Simulation summary

SrIn2RuO6 [#164] | DFT (r2SCAN) | cell volume per atom: 12 Å³/atom
RbAl(SeO4)2 [#147], (0001) facet | DFT (r2SCAN) | surface energy: 0.3 J/m²